Simulation summary

r²SCAN+D3(BJ) gives γ-gallium(II) selenide (uniaxial strain ε = +0.8% along [11-20]) a wavenumber of the lowest-lying optical phonon at the Brillouin zone centre (negative if imaginary) of 59.24 cm^-1.